Computed values

| crystal | case | functional | remark | isotropic ¹¹⁵In hyperfine coupling [MHz] | principal ¹¹⁵In hyperfine value (smallest in size) [MHz] | principal ¹¹⁵In hyperfine value (middle in size) [MHz] | principal ¹¹⁵In hyperfine value (largest in size) [MHz] |
|---|---|---|---|---|---|---|---|
| InGaZnO4 (amorphous, quench rate = 270 K/ps) | In atom (neighbours O at 2.07, 2.13, 2.16, 2.21, 2.33 and 2.34 Å; nearest metal In at 3.03 Å; 5.02 Å from the defect) at an O vacancy holding one H (charge 0; as H on metal; the missing O was bonded to 1 In, 1 Ga and 2 Zn; nearest metals Ga at 1.8 Å, Zn at 1.9 Å, Zn at 2.2 Å, In at 2.4 Å and Zn at 3.4 Å) | LAK on r2SCAN geometries | not checked against measurements; a learned potential made the glass; it may ionize in a larger cell; the isotropic part lacks core polarization; this form is never the stable one in HSE06 | 60.0 | 59.3 | 59.4 | 61.4 |
| amorphous oxide with a metal composition of In:Ga:Zn = 10:1:1 | In atom (neighbours O at 2.06, 2.07, 2.20 and 2.24 Å; nearest metal In at 2.98 Å; 1.99 Å from the defect) at an O vacancy holding one H (charge 0; as H on metal; the missing O was bonded to 4 In; nearest metals In at 1.9 Å, In at 2.0 Å, In at 2.5 Å, In at 2.9 Å and In at 4.1 Å) | HSE06 on r2SCAN geometries | not checked against measurements; a learned potential made the glass; it may ionize in a larger cell; this method's Ga and In couplings were 30 to 70% too small in two measured radicals; the isotropic part lacks core polarization; this form is never the stable one in HSE06 | 1754 | 1696 | 1706 | 1862 |
| amorphous oxide with a metal composition of In:Ga:Zn = 1:1:2 | In atom (neighbours O at 2.05, 2.09, 2.13, 2.16 and 2.18 Å; nearest metal Zn at 2.94 Å; 4.96 Å from the defect) at an O vacancy with one H 3.4 Å away (charge 0; as H on metal; the missing O was bonded to 2 Ga and 1 Zn; the metals nearest to the vacant site are Ga at 1.3 Å, Ga at 2.0 Å, Zn at 2.6 Å, Zn at 3.1 Å and Zn at 3.4 Å) | r²SCAN | not checked against measurements; a learned potential made the glass; this method's Ga and In couplings were 30 to 70% too small in two measured radicals; the isotropic part lacks core polarization; this form is never the stable one in HSE06 | 92.3 | 89.4 | 90.6 | 96.9 |
| amorphous oxide with a metal composition of In:Ga:Zn = 5:1:6 | In atom (neighbours O at 2.17, 2.18, 2.19, 2.21 and 2.31 Å; nearest metal Ga at 2.91 Å; 2.02 Å from the defect) at an O vacancy holding one H (charge 0; as H on metal; the missing O was bonded to 1 In, 1 Ga and 2 Zn; nearest metals Ga at 1.6 Å, In at 2.0 Å, Zn at 2.6 Å, Zn at 2.7 Å and Zn at 2.7 Å) | r²SCAN | not checked against measurements; a learned potential made the glass; it may ionize in a larger cell; this method's Ga and In couplings were 30 to 70% too small in two measured radicals; the isotropic part lacks core polarization; this form is never the stable one in HSE06 | 1652 | 1600 | 1601 | 1754 |
| amorphous oxide with a metal composition of In:Ga:Zn = 1:2:1 | In atom (neighbours O at 2.18, 2.19, 2.19, 2.22, 2.23 and 2.23 Å; nearest metal Ga at 3.12 Å; 3.92 Å from the defect) at an O vacancy with one H 3.8 Å away (charge 0; as H on metal; the missing O was bonded to 1 In and 2 Ga; the metals nearest to the vacant site are In at 1.5 Å, Ga at 1.8 Å, Zn at 2.3 Å, Ga at 2.8 Å and Zn at 3.7 Å) | HSE06 on r2SCAN geometries | not checked against measurements; a learned potential made the glass; this method's Ga and In couplings were 30 to 70% too small in two measured radicals; the isotropic part lacks core polarization; this form is never the stable one in HSE06 | -27.8 | -27.6 | -27.7 | -28.2 |